compound & symmetry & theory & density of states within about 0.2 eV of the Fermi level [states/eV per atom] \\
\hline
Ga$_{4}$HgP$_{4}$Te & R3m & LDA & 0.085 \\